Simulation summary

crystal & symmetry & theory & G-modulus [GPa] & Young's modulus (Y) [GPa] \\
\hline
MnCrNbO6 & P42nm & r2SCAN+U & 115 & 295 \\
monoclinic CuHgO2 & C2/m, no. 12 & r2SCAN+U & 20 & 55 \\
monoclinic Co5Ge & P2_1/m, no. 11 & DFT-r2SCAN & 48 & 133 \\
rhombohedral Sc2(SeO3)3 (scandium selenite) & R3m, no. 160 & r2SCAN+rVV10 & 14 & 38 \\